HSE12s predicts that Ti6ZnAs2 (10-10) in P-62m, hexagonal (5.9 Å film) has a DOS within ~0.2 eV of E_F of 1.180 states/eV per atom.
TASK predicts that the (001) surface of IrInO4 in P21/c (7.8 Å film) has a conduction band minimum below the vacuum level of 5.43 eV.
r2SCAN predicts that a neutral Sb vacancy defect in UAsSb in P4/nmm, tetragonal (24-atom cell) has a DOS within ~0.4 eV of E_F of 0.727 states/eV per atom and a largest local magnetic moment (spin contribution) of 2.144 μB.
EV93 gives CsLuTe2 (11-20) in R-3m, rhombohedral (6.6 Å film) a conduction band minimum below the vacuum level of 2.20 eV.
WC gives PdAg2 (001) in Pnma, orthorhombic (18.1 Å film) (remark: doubtful: it includes the strain energy of another functional's geometry) a surface energy per unit area of 1.25 J m-2.
r2SCAN gives SrRuSi3 (100) in I4mm, tetragonal (6.3 Å film) a DOS within ~0.2 eV of E_F of 0.469 states/eV per atom.
optPBE-vdW gives a Pb substitutional on Al in Rh3Al in I4/mmm, tetragonal (1 in 8) (remark: doubtful: it includes the strain energy of another functional's geometry) a ΔE_sub of 2.54 eV.
DSH gives a Cs substitutional on Rb (10-fold site) in Rb5CoTeO2 in P4/mmm, tetragonal (1 in 20) (remark: doubtful) a theoretical largest spacing between adjacent energy levels near the Fermi level of 1.542 eV.
PBEsol gives RhAsS in P213, cubic a volume of 15.9 Å3/atom.
OFR2 predicts that HfZr2S3Se3 in R3 has a theoretical band gap of 0.78 eV.
optB88-vdW predicts that a neutral Au self-interstitial in Sc5Rh2Au in Fmmm, orthorhombic (32-atom cell) has a DOS within ~0.4 eV of E_F of 0.929 states/eV per atom.
PBEsol gives a Ge substitutional on In (next to 4 As) in In3Ga4P3As4 in R3m, rhombohedral (1 in 9) (remark: doubtful: it relaxed to a cell whose proportions differ from the given one's by over 8%) a ΔE_sub of 0.56 eV.